Calculated properties

Ga4N2PAs (I-42m, tetragonal), (110) biaxial strain, ε = +3% / PBEsol+D3 / energy relative to the unstrained structure: 18.75 meV per atom / mean in-plane normal stress in the tension-positive convention: 6.165 GPa
TaNbN2 (P4/mmm) / GGA-PBEsol (remark: doubtful) / near-Fermi-level density of states (DOS, window half-width ≈ 0.2 eV): 0.469 states/eV per atom
ordered GeS0.5Se0.5, 2D slab, in-plane ε_xx = ε_yy = +2% / PBE+SOC / IP: 5.00 eV
tantalum arsenide (TaAs) (I41md, tetragonal), (001) biaxial strain, ε = +1% / GGA-PBEsol / perpendicular strain ε_⊥ along the (001) normal: -1.034 %
tungsten telluride (WTe2), 2D slab, in-plane ε_xx = ε_yy = -1.5% / SevenNet-0 (machine-learned potential) / energy relative to the unstrained structure: 5.760 meV per atom / mean in-plane stress (σ_xx + σ_yy)/2 (negative in compression): -1.736 N/m
RuCuAl2 intermetallic (P4/mmm, tetragonal), (100) biaxial strain, ε = -1% / PET-OMat-S (machine-learned potential) / volume: 13.3 A^3/atom
vanadium nitride (VN) (P63mc, hexagonal) / GGA-PBEsol / near-Fermi-level density of states (DOS, window half-width ≈ 0.2 eV): 0.461 states/eV per atom / Fermi-surface average of v_F: 2.371 10⁵ m/s / arithmetic mean of the Voigt and Reuss shear moduli: 60.86 GPa / Young's modulus (Voigt–Reuss–Hill average): 168.8 GPa / C11: 307.2 GPa / C12: 170.9 GPa; vs lab value: VN (Fm-3m): shear modulus = 159 GPa (isotropic average); VN (NaCl type, Fm-3m): Young's modulus = 357 GPa
Ti6IrAu intermetallic (Pm-3, cubic), -1.5% strain applied along the [001] axis / GGA-PBEsol / density: 9.040 g/cm³ / mean nearest-neighbour (NN) spacing: 2.534 Å / minimum first-shell distance around Ti: 2.422 Å / d_max from Ti to its first coordination shell: 3.068 Å / average lateral strain: 0.501 %
PtCu3Al8 intermetallic (C222, orthorhombic), (100) biaxial strain, ε = -3% / GGA-PBEsol (remark: doubtful) / energy relative to the unstrained structure: 19.34 meV per atom
ordered HfS1.75Se0.25 (P3m1, trigonal), (0001) biaxial strain, ε = -2.25% / revPBE / electron effective mass m*: 0.42 m0
ordered SrHf0.5Zr0.5O3 (Pmm2, orthorhombic) / MACE-MPA-0 (machine-learned potential) / volume: 14.6 A^3/atom
layered LiTiO2 (R-3m, rhombohedral), cell parameters taken from LiMoO2 / GGA-PBE / near-Fermi-level density of states (DOS, window half-width ≈ 0.2 eV): 0.331 states/eV per atom / Fermi-surface average of v_F: 4.459 10⁵ m/s